We ran DFT-PBEsol on a neutral V_Zn center (next to 3 Se and 1 Te) in Zn3Se2Te in C222 (24-atom cell, chemical potentials of the pure elements) and found that its defect formation energy is 2.67 eV.
We ran MACE-MPA-0 (machine-learned potential) on the Ta-Rh-Cu-Ni compound TaRhCuNi3 in R3m and found that its G_VRH is 98.97 GPa, its Young's modulus (Voigt–Reuss–Hill average) is 259.0 GPa, its largest normal-mode wavenumber at the simulation cell's Brillouin-zone center is 368.3 cm⁻¹, its ΔH_mix relative to TaRhNi4 (F-43m) and TaRhCu4 (F-43m) is 6.578 meV/atom, its Poisson's ratio (Voigt–Reuss–Hill average) is 0.309 and its longitudinal acoustic velocity (polycrystalline average) is 5.549 km s⁻¹.